Simulation summary

Nb2PtSe6 in C2/m by r²SCAN+rVV10 → formation energy -0.81 eV/atom
Ba2V0.75Fe0.25O4 in P21/c, random alloy by r²SCAN+U → formation energy -2.89 eV/atom
Sr4Hf1.857Ti1.143O10 in I4/mmm, random alloy by r2SCAN meta-GGA → formation energy -3.49 eV/atom
Bi2Te2Se0.6S0.4 in R-3m, random alloy by r²SCAN+rVV10 → formation energy -0.34 eV/atom